DFT results

Q: What does HISS give for PbGe5Si2 [Pmm2] (remark: doubtful)?
A: The calculated E_gap is 0.9 eV.

Task: estimate the evGW0@PBEsol result for Cu2InLaO4 [P-3m1, No. 164] (in the unit cell of LaYCu2O4).
Answer: calculated E_gap 1.4 eV

Q: What does HSE06+D3(BJ) give for PdTeBr2 [P21/m]?
A: The calculated E_gap is 0.7 eV.

Q: What does rVV10 give for NiC2N2SeS [Cm, No. 8]?
A: The calculated E_gap is 0.4 eV.

Q: What does DFT-HSE06 give for GaAl2PBi2 [Imm2, No. 44] (in the unit cell of GaAl2PSb2)?
A: The calculated E_gap is 0.5 eV.

Task: estimate the HSEsol+SOC result for Mo2W3C5 [Amm2] (on the lattice of Ta2W3C5).
Answer: calculated E_gap 0.0 eV

Task: estimate the DFT-HSE06 result for VZrB4 [Immm, No. 71].
Answer: calculated E_gap 0.0 eV

Task: estimate the rVV10 result for Zr2SSe2Te [P3m1].
Answer: calculated E_gap 0.0 eV

Q: What does HSE06+D3(BJ) give for CdCa2I6 [C2/m, No. 12]?
A: The calculated E_gap is 3.4 eV.

Q: What does v2-sregTM give for PtPdSi2 [Pmn21, No. 31] (in the unit cell of CoPtSi2)?
A: The calculated E_gap is 0.0 eV.

Q: What does optPBE-vdW give for HgCPN [P21/m, No. 11]?
A: The calculated E_gap is 2.5 eV.

Task: estimate the r2SCANh result for Ge2Sn2S3Te [Amm2].
Answer: calculated E_gap 1.0 eV

Task: estimate the DFT-HSE06 result for ordered Mg0.2Hg0.6Zn0.2Te [R3m, No. 160] (uniaxially strained by +2.4% along [11-20]).
Answer: calculated E_gap 0.5 eV

Q: What does sX-LDA give for Zn2MgN2 [P-3m1, No. 164] ((0001)-plane biaxial strain: +2%)?
A: The calculated E_gap is 1.1 eV.

Task: estimate the DFT-HSE06 result for SnPdF6 [R-3m, No. 166].
Answer: calculated E_gap 2.3 eV

Task: estimate the HSE12 result for SnGe2 [P-3m1] (+1% biaxial strain in the (0001) plane, other dimensions held).
Answer: calculated E_gap 0.0 eV

Q: What does evGW0@PBEsol give for Rb4Li2BiSb [Amm2]?
A: The calculated E_gap is 1.2 eV.

Task: estimate the DFT-PBEsol result for ordered Mg0.25Cd0.25Zn0.5S [R3m, No. 160].
Answer: calculated E_gap 1.7 eV

Task: estimate the LDA (VWN) result for CdHg2Se3 [P3m1].
Answer: calculated E_gap 0.0 eV

Task: estimate the DFT-PBEsol result for TiZnNi6 [Cmmm].
Answer: calculated E_gap 0.0 eV

Task: estimate the DD-PBE0 result for 3R-tungsten(IV) sulfide [R3m, No. 160].
Answer: calculated E_gap 1.4 eV
Experimentally, it has an optical gap of 2.07 eV (3R).

Q: What does WC give for magnesium aluminium oxide spinel [Fd-3m, No. 227]?
A: The calculated E_gap is 5.3 eV.

Q: What does mBEEF give for Cs3Br2Cl [Cmcm, No. 63]?
A: The calculated E_gap is 5.1 eV.

Q: What does DFT-HSE06 give for CuPd3 [Pmmm, No. 47]?
A: The calculated E_gap is 0.0 eV.